We ran r2SCAN on Au4Nb [R-3m] and found that its atomic volume is 17.6 A^3/atom. We ran PET-MAD-S 1.6 (machine-learned potential) on a (0 1 0) slab of AlV3 [Cmmm] (4.2-Å-thick slab) and found that its surface energy γ is 2.12 J/m². We ran HSE06 on a (1 1 0) slab of Nb10C7 [C2/m] (9.7-Å-thick slab) and found that its calculated E_g is 0.00 eV. When the (110) surface of HfZrCSi [P4/mmm] (7.5 Å film) is calculated with r2SCAN+SOC (remark: doubtful: it includes the strain energy of another functional's geometry), the surface energy γ is 1.06 J/m².